First-principles data

Compound, Symmetry, Case, Method, Remark, Result
bixbyite In2O3, Ia-3, "N on O's site next to N on O's site, charge +3, spin 1/2, about C1 symmetry, nucleus: N with 1 N at 1.18 Å and 2 In at 2.40 to 2.45 Å, part of the defect and with the most spin", PBEsol on HSE06 geometries, -, ¹⁴N isotropic hyperfine coupling constant 3.04 MHz; ¹⁴N dipolar HFCC A_dip (A∥ = A_iso + 2A_dip) 21.0 MHz; ¹⁴N NQCC 4.57 MHz; net unpaired spin inside the atomic Voronoi polyhedron 0.395 electrons
porous OSG (SiCOH) network of composition Si27C18O45H54 with three Si atoms for every two methyl groups, -, "reaction Si-O + HF → Si-F + H-O of one molecule with one Si-O bond, at one 1.62 Å bond picked for a low transition state, with the attacked Si bonded to 3 O and 1 C, and the leaving O to 2 Si at an angle of 136° to the bond", PBE0-D3(BJ) on r²SCAN+rVV10 geometries, not checked against measurements; the glass is a bond-switching model, encounter complex energy relative to the infinitely separated molecule and glass -0.38 eV
2H-MoS2 (P63/mmc) with Ta on 12.5% of the Mo sites (2.3×10²¹ cm⁻³), -, "bulk layered crystal, periodic array of neutral dopants, at the undoped r2SCAN+rVV10 lattice, no spin-orbit coupling", r²SCAN on r²SCAN+rVV10 geometries, not checked against measurements, "dopant-induced VB edge shift (host-core reference) 0.231 eV; unfolded weight at the valence band edge Ev 91 %; projection of the VBM state onto Ta 8.4 %; CBM shift upon doping, with host-core alignment 0.100 eV; unfolded spectral weight of the conduction band minimum 89 %; Ta share of the CB edge 1.3 %"
amorphous InGaZnO4 with 6.9×10¹⁴ OH/cm², -, "reaction OH* + BuSH → SBu* + H2O (BuSH = butanethiol), 1.16 nm² cell", optB88-vdW//r²SCAN+rVV10, r2SCAN+rVV10 missed its lab check on barriers; one patch of a glass that a learned potential made; the slab has a lower form, activation energy from the adsorbed state 0.35 eV; ETS − E(separated reactants) -0.69 eV